r2SCAN predicts that Ti₄Co₂AgIn₄ [No. 10] has a density ρ of 7.53 g cm⁻³, a decomposition energy (negative if stable) of 36 meV atom⁻¹, a cohesive energy of 3.95 eV atom⁻¹ and a Fermi-level density of states of 0.51 per eV per atom.
Experiment gives LiO (P63/mmc) a density of 2.31 g/cm³. PBE predicts that hexagonal LiO has a density ρ of 2.29 g cm⁻³, a decomposition energy (negative if stable) of -29 meV atom⁻¹ and a cohesive energy of 3.77 eV atom⁻¹.
r2SCAN gives TiNiPd₂ [No. 123] a density ρ of 9.69 g cm⁻³, a decomposition energy (negative if stable) of 51 meV atom⁻¹, a cohesive energy of 4.93 eV atom⁻¹ and a Fermi-level density of states of 0.26 per eV per atom.
As measured, MoN (hexagonal) has a density of 9.2 g/cm³ (298 K). r2SCAN predicts that MoN [No. 166] has a density ρ of 9.10 g cm⁻³, a cohesive energy of 5.64 eV atom⁻¹ and a Fermi-level density of states of 0.469 per eV per atom.